First-principles data

reaction (CH3)2NNH2* → N(CH3)2* + NH2* on Mo(110) precovered with 1.1 PhMe per nm², surface cell area 1.75 nm²; optB88-vdW//rev-vdW-DF2 (remark: the same calculation in rev-vdW-DF2 missed its lab check on clean surfaces' barriers; any barrier to entering the layer is left out); transition-state level on the energy profile, with the gas-phase reactant as zero -1.31 eV
elementary step Al(C<sub>2</sub>H<sub>5</sub>)<sub>3</sub>* ⟶ Al(C<sub>2</sub>H<sub>5</sub>)<sub>2</sub>* + C<sub>2</sub>H<sub>5</sub>* on Al<sub>3</sub>Ti(110) (Al termination) precovered with 2.9 N(CH<sub>3</sub>)<sub>2</sub>/nm², surface cell area 1.4 nm²; r2SCAN+rVV10//rev-vdW-DF2 (remark: the same calculation in rev-vdW-DF2 missed its lab check on clean surfaces' barriers; any barrier to entering the layer is left out); transition-state level on the energy profile, with the gas-phase reactant as zero -0.56 eV
reaction Ir(acac)3* → Ir(CH<sub>3</sub>C(O)CC(CH<sub>3</sub>)O)(acac)2* + H* on Ir(111) precovered with 3.7 CO per nm², 1.61 nm² cell, acac: acetylacetonate; r2SCAN+rVV10//rev-vdW-DF2 (remark: the same calculation in rev-vdW-DF2 missed its lab check on clean surfaces' barriers; any barrier to entering the layer is left out); transition-state level on the energy profile, with the gas-phase reactant as zero -1.91 eV
reaction SiBr<sub>3</sub>CH<sub>3</sub>* → SiBr<sub>2</sub>CH<sub>3</sub>* + Br* on Si-terminated ZrSi<sub>2</sub>(021) (axes c < a < b); RPBE//rev-vdW-DF2 (remark: the saddle is mainly another motion than the bond's breaking); transition-state level on the energy profile, with the gas-phase reactant as zero 0.85 eV
reaction Ru(PhEt)(chd)* → Ru(PhEt)* + chd* on Ru(10-15) precovered with 1.2 PhEt per nm², 1.69 nm² cell, PhEt: ethylbenzene, chd: 1,3-cyclohexadiene; optB88-vdW//rev-vdW-DF2 (remark: the same calculation in rev-vdW-DF2 missed its lab check on clean surfaces' barriers; close to its periodic image, so may depend on the cell's size); transition-state level on the energy profile, with the gas-phase reactant as zero -4.72 eV; transition-state destabilization relative to the clean surface, both energies referenced to the gas (positive = less stable) 0.12 eV
surface step Si<sub>2</sub>Cl<sub>6</sub>* → SiCl<sub>2</sub>SiCl<sub>3</sub>* + Cl* on the Ni termination of δ-Ni<sub>2</sub>Si(100) (cell axes b < a < c) covered beforehand with 1.9 CH<sub>2</sub>CHCH<sub>2</sub> per nm², surface cell area 1.05 nm²; r2SCAN+rVV10//rev-vdW-DF2 (remark: the same calculation in rev-vdW-DF2 missed its lab check on clean surfaces' barriers; any barrier to entering the layer is left out; the saddle is mainly another motion than the bond's breaking); transition-state level on the energy profile, with the gas-phase reactant as zero -0.95 eV
the reaction AlH3(N(CH3)3)* → AlH3* + N(CH3)3* on Al/Ir-terminated IrAl(110) precovered with 2.9 PF3 per nm², 1.02 nm² cell; optB88-vdW//rev-vdW-DF2 (remark: the same calculation in rev-vdW-DF2 missed its lab check on clean surfaces' barriers; only an estimate, as no saddle converged); transition-state level on the energy profile, with the gas-phase reactant as zero -2.30 eV; transition-state destabilization relative to the clean surface, both energies referenced to the gas (positive = less stable) 0.31 eV
CH<sub>3</sub>CH<sub>2</sub>OH* dissociation to CH<sub>2</sub>CH<sub>2</sub>OH* and H* on Rh(111) with 1.9 preadsorbed methylcyclopentadienyl groups per nm², surface cell area 1.57 nm²; RPBE//rev-vdW-DF2 (remark: any barrier to entering the layer is left out); transition-state level on the energy profile, with the gas-phase reactant as zero 1.35 eV